| Crystal | Space group | Method | Calculated bandgap [eV] |
|---|---|---|---|
| Li2NaSb | Fm-3m | evGW0 | 1.9 |